Q: What does r2SCAN+rVV10 give for the band of the symmetric C-H stretch of CH2 bonded to C and N (one mode per cell) at the reacting site after the step (O)2Hf(NEtMe)2* + H2O → (O)2Hf(NEtMe)(OH)* + HNEtMe (earlier: Hf(NEtMe)4 binds at O-H and loses NEtMe as HNEtMe, then the grafted group loses NEtMe as HNEtMe to another O-H) on a-SiO$_{2}$ surface at a coverage of 4.1 OH/nm² (1.5 nm² cell) (remark: one small patch, and a learned potential made the glass; the product may have lower forms)?
A: The average length of the stretching bonds is 1.099 angstrom and the axial component of the bond's Cartesian interatomic force constant is 28.1 eV/Å².